DFT results

M-type LuO4Ta by HSE06 hybrid DFT -> calculated electronic band gap 5.74 eV
SrPtZn2Si in I4mm by HSE06 hybrid DFT -> calculated electronic band gap 0.00 eV
Ni5Ta in F-43m, +1.2% uniaxial strain along [111] by HSEsol -> calculated electronic band gap 0.00 eV
Ca3Cu2O5 in Immm by HSE06 hybrid DFT -> calculated electronic band gap 0.00 eV